Within DFT (PBEsol), Al5 Cu1 (space group No. 164) (-4.5% uniaxial strain along [0001], other dimensions held) (remark: without LO-TO splitting) is found to have an ω_max(Γ) of 374 1/cm. Within DFT (PBEsol), Ag1 Mo1 (space group No. 65) (+1.2% uniaxial strain along [100]) (remark: without LO-TO splitting) is found to have an ω_max(Γ) of 211 1/cm.